* monolayer of GeS isostructural with SnS, uniform polarization reversal at fixed lattice, at the transition state: r2SCAN+rVV10 (remark: not checked against measurements) shortest germanium–sulfur distance for 5-coordinate germanium 2.33 Å, d$_{max}$(Ge–S) for 5-coordinated Ge 3.38 Å